Computed values

Formula  Space group  Theory  Remark  Formation energy [eV per atom]
monoclinic AlNbO4  C2/m  SCAN  doubtful: it includes the strain energy of another functional's geometry  -3.19
KRbSrCd$_2$S$_4$  Cm  DFT-r2SCAN  -  -1.39
Gd$_2$MnNi$_2$  Immm  MS-B86bl  doubtful: it includes the strain energy of another functional's geometry  -0.26
Nb$_2$Pd  I4/mcm  DFT-PBEsol  -  -0.09
BaRh$_2$Sn$_2$  I4/mmm  vdW-DF-cx  doubtful: it includes the strain energy of another functional's geometry  -0.62
La2InSi2  Immm  PET-MAD-S 1.6 (machine-learned potential)  -  -0.73
ordered Ca$_3$Al$_{0.5}$Ga$_{1.5}$As$_4$  P1  DFT-r2SCAN  -  -1.06
BaY  Cmmm  r2SCAN+D3(BJ)  -  0.31
AlGa3GeO8  Cm  SevenNet-l3i5 (machine-learned potential)  -  -2.03
MnRhCoSi  F$\bar{4}$3m  r2SCAN+rVV10  doubtful: it includes the strain energy of another functional's geometry  -0.62
TiNi2  Cmcm  MACE-MPA-0 (machine-learned potential)  -  -0.42
TaMoPt$_4$  Pmmm  optB86b-vdW  doubtful: it includes the strain energy of another functional's geometry  -0.57
Mo3WIr2Ni2  Fmm2  DFT (LDA)  doubtful: it includes the strain energy of another functional's geometry  -0.15
MnInSn  Pmmm  PET-OMat-S (machine-learned potential)  -  0.10
Ca2Ni3Au  R-3m  DFT-HSE06  -  -0.22
MgAl$_2$S$_4$  R$\bar{3}$m  MACE-MPA-0+D3(BJ) (machine-learned potential)  -  -1.28
Ti2MoAl  P4/mmm  DFT-PBEsol  -  -0.35
YNb$_2$Al$_4$  I4/mmm  DFT-PBEsol  -  -0.43
Mg$_4$Bi$_6$O$_{13}$  Amm2  DFT-PBEsol  -  -1.66
Ru$_2$CuAl$_3$  Cmmm  DFT-PBEsol  -  -0.60
Mn$_4$Pd$_3$Ni  P4/mmm  PET-OMat-S (machine-learned potential)  -  -0.16
ordered Cd$_{0.5}$Hg$_{0.5}$O  P6$_3$/mmc  DFT-HSE06  -  -0.70
LaScF$_6$  Fm$\bar{3}$m  DFT-r2SCAN  -  -4.31
LaNi$_2$PN  Cmcm  DFT (LDA)  -  -1.01